α-cristobalite SiO2(101) with 4.9 single silanols per nm², Si atom (bonded to 2 Cl, and to O of the surface) of intact adsorbed SiCl2, coverage 0.61 per nm² | HSE06 ΔSCF on r2SCAN+rVV10 geometries (remark: not checked against measurements; at best metastable, as a reacted form is lower) | core-level Si 2p3/2 binding-energy shift (relative to Si bonded to 2 Cl in gaseous SiCl2) -1.43 eV
hydroxylated (-111) face of monoclinic-phase HfO2 bearing 2.3 terminal and 2.3 bridging OH groups per square nanometer, Si atom (in C2H7OSi; bonded to O and 2 C, and to O of the surface) of the adsorbed product of the step O-SiMe2(NMe2)* + H2O → O-SiMe2(OH)* + HNMe2 (earlier: SiMe2(NMe2)2 binds at O-H and loses NMe2 as HNMe2), coverage 0.76 per nm² | PBEsol ΔSCF on r2SCAN+rVV10 geometries (remark: not checked against measurements; the product may have lower forms) | core-level Si 2p3/2 binding-energy shift (relative to Si bonded to 2 N and 2 C in gaseous SiMe2(NMe2)2) 0.59 eV
bare Si(100), with buckled dimers (p(2×2)), Si atom (in C3H9Si; bonded to 3 C, and to Si of the surface) of reacted SiMe3(OH) (split into C3H9Si (on Si) and OH (on Si)), coverage 0.85 per nm² | r2SCAN ΔSCF on r2SCAN+rVV10 geometries (remark: not checked against measurements; other products may be lower) | core-level Si 2p3/2 binding-energy shift (relative to Si bonded to O and 3 C in gaseous SiMe3(OH)) -1.65 eV | initial-state part of the Si 2p3/2 shift (relative to Si bonded to O and 3 C in gaseous SiMe3(OH)) 0.61 eV | final-state (screening) part of the Si 2p3/2 shift (relative to Si bonded to O and 3 C in gaseous SiMe3(OH)) -2.26 eV
adsorbate-free Ir (111) facet, Si atom (bonded to 2 F, and to 2 Ir of the surface) of intact adsorbed SiF2, coverage 0.98 per nm² | RPBE ΔSCF on r2SCAN+rVV10 geometries (remark: not checked against measurements) | core-level Si 2p3/2 binding-energy shift (relative to Si bonded to 2 F in gaseous SiF2, after adding the adsorbate-free surface's work function) -4.10 eV